Computed values

r2SCAN+rVV10 run on NbHgCsCl₆ (space group #149) finished: density of states effective mass for electrons = 13 m₀, effective conduction band density of states (300 K) = 1.2e+21 cm⁻³, energy difference between the first and second conduction bands = 0.00 eV, hole mass = 14 m₀, density-of-states mass m_d* for holes = 13 m₀, N_V (300 K) = 1.2e+21 cm⁻³
DFT (r2SCAN) run on Zr3WN6 (space group Cmc21) finished: density of states effective mass for electrons = 1.7 m₀, effective conduction band density of states (300 K) = 5.8e+19 cm⁻³, energy difference between the first and second conduction bands = 0.42 eV, hole mass = 2.1 m₀, density-of-states mass m_d* for holes = 4.2 m₀, N_V (300 K) = 2.2e+20 cm⁻³
DFT (r2SCAN) run on iridium(III) selenide (Ir₂Se₃) (space group #167) finished: density of states effective mass for electrons = 2.0 m₀, effective conduction band density of states (300 K) = 7.3e+19 cm⁻³, energy difference between the first and second conduction bands = 0.24 eV, hole mass = 0.65 m₀, density-of-states mass m_d* for holes = 0.90 m₀, N_V (300 K) = 2.1e+19 cm⁻³
DFT (r2SCAN) run on CdBa₂B₆O₁₂ (space group #148) finished: density of states effective mass for electrons = 0.56 m₀, effective conduction band density of states (300 K) = 1.1e+19 cm⁻³, energy difference between the first and second conduction bands = 1.60 eV, hole mass = 3.2 m₀, density-of-states mass m_d* for holes = 9.3 m₀, N_V (300 K) = 7.2e+20 cm⁻³
DFT (r2SCAN) run on kurgantaite SrCaB₅O₉Cl·H₂O finished: density of states effective mass for electrons = 0.55 m₀, effective conduction band density of states (300 K) = 1e+19 cm⁻³, energy difference between the first and second conduction bands = 1.00 eV, hole mass = 4.5 m₀, density-of-states mass m_d* for holes = 6.6 m₀, N_V (300 K) = 4.3e+20 cm⁻³
r2SCAN+rVV10 run on yttrium sulfide (Y₂S₃) (space group #167) finished: density of states effective mass for electrons = 3.5 m₀, effective conduction band density of states (300 K) = 1.7e+20 cm⁻³, energy difference between the first and second conduction bands = 0.00 eV, hole mass = 1.5 m₀, density-of-states mass m_d* for holes = 1.4 m₀, N_V (300 K) = 4.1e+19 cm⁻³
DFT (r2SCAN) run on Ga₂CaAs₂O₇ (space group #155) finished: density of states effective mass for electrons = 5.1 m₀, effective conduction band density of states (300 K) = 2.9e+20 cm⁻³, energy difference between the first and second conduction bands = 0.83 eV, hole mass = 3.8 m₀, density-of-states mass m_d* for holes = 8.9 m₀, N_V (300 K) = 6.7e+20 cm⁻³
r2SCAN+rVV10 run on LaSr₂NaSe₄ (space group #10) finished: density of states effective mass for electrons = 0.72 m₀, effective conduction band density of states (300 K) = 1.5e+19 cm⁻³, energy difference between the first and second conduction bands = 1.37 eV, hole mass = 1.3 m₀, density-of-states mass m_d* for holes = 2.2 m₀, N_V (300 K) = 8.2e+19 cm⁻³
r2SCAN+U run on eveite (Mn₂AsO₅H) finished: density of states effective mass for electrons = 0.45 m₀, effective conduction band density of states (300 K) = 7.6e+18 cm⁻³, CB1–CB2 separation within the CBM spin channel = 1.36 eV, hole mass = 6.8 m₀, density-of-states mass m_d* for holes = 8.2 m₀, N_V (300 K) = 5.8e+20 cm⁻³
DFT (r2SCAN) run on Fr2ThF6 (space group P-62m) finished: density of states effective mass for electrons = 0.69 m₀, effective conduction band density of states (300 K) = 1.4e+19 cm⁻³, energy difference between the first and second conduction bands = 0.77 eV, hole mass = 17 m₀, density-of-states mass m_d* for holes = 25 m₀, N_V (300 K) = 3.2e+21 cm⁻³
r2SCAN+rVV10 run on VK₂RbSe₄ (space group #121) finished: density of states effective mass for electrons = 1.5 m₀, effective conduction band density of states (300 K) = 4.6e+19 cm⁻³, energy difference between the first and second conduction bands = 0.00 eV, hole mass = 1.2 m₀, density-of-states mass m_d* for holes = 1.2 m₀, N_V (300 K) = 3.4e+19 cm⁻³
DFT (r2SCAN) run on Er₂DySmN₄ (space group #10) finished: density of states effective mass for electrons = 0.45 m₀, effective conduction band density of states (300 K) = 7.5e+18 cm⁻³, energy difference between the first and second conduction bands = 0.02 eV, hole mass = 0.48 m₀, density-of-states mass m_d* for holes = 0.97 m₀, N_V (300 K) = 2.4e+19 cm⁻³
r2SCAN+rVV10 run on ScCa₂LiTe₄ (space group #10) finished: density of states effective mass for electrons = 0.84 m₀, effective conduction band density of states (300 K) = 1.9e+19 cm⁻³, energy difference between the first and second conduction bands = 0.97 eV, hole mass = 0.53 m₀, density-of-states mass m_d* for holes = 0.69 m₀, N_V (300 K) = 1.4e+19 cm⁻³
DFT (r2SCAN) run on TiTlLiF₆ (space group #149) finished: density of states effective mass for electrons = 34 m₀, effective conduction band density of states (300 K) = 5e+21 cm⁻³, energy difference between the first and second conduction bands = 0.00 eV, hole mass = 1.5 m₀, density-of-states mass m_d* for holes = 1.7 m₀, N_V (300 K) = 5.3e+19 cm⁻³
r2SCAN+U+rVV10 run on CrNa₅Br₈ (space group #65) finished: density of states effective mass for electrons = 5.6 m₀, effective conduction band density of states (300 K) = 3.3e+20 cm⁻³, CB1–CB2 separation within the CBM spin channel = 0.00 eV, ΔE from CBM to opposite-spin CBM = 1.60 eV, hole mass = 5.2 m₀, density-of-states mass m_d* for holes = 6.9 m₀
DFT (r2SCAN) run on Hf₂Cs₂O₅ (space group #12) finished: density of states effective mass for electrons = 0.45 m₀, effective conduction band density of states (300 K) = 7.5e+18 cm⁻³, energy difference between the first and second conduction bands = 0.89 eV, hole mass = 4.1 m₀, density-of-states mass m_d* for holes = 5.7 m₀, N_V (300 K) = 3.4e+20 cm⁻³